crystal, space group, method, cell volume per atom [A^3/atom]
B2 ScAl, Pm-3m, PBE, 19.3